{"compound": "trigonal W3MoS2Se6", "space_group": "No. 156", "system": "uniaxial strain ε = -1.2% along [11-20]", "method": "rev-vdW-DF2", "remark": "doubtful", "electron effective mass [m0]": 0.52}
{"compound": "tetragonal ordered Ge0.5Si0.5C", "space_group": "No. 115", "system": "biaxially strained by -0.75% in the (001) plane", "method": "DFT-LDA", "electron effective mass [m0]": 0.31}